First-principles data

crystal; symmetry; system; functional; nearest-neighbor distance of Cd in bulk, q = -1 [Å]; net charge on the cadmium atom from Löwdin population analysis, for the bulk defect with total charge -1 [e]; Hirshfeld moment on the Cd atom in the bulk crystal (q = -1) [μB]
cubic Si; Fd-3m, No. 227; substitutional Cd on the Si site at the 90° Shockley partial dislocation, Burgers vector 1/6⟨112⟩, line along ⟨110⟩, glide plane (111), core structure: glide set, with the single-period reconstruction, one defect per 15.4 Å of line; r²SCAN; 2.48; 1.28; 0.14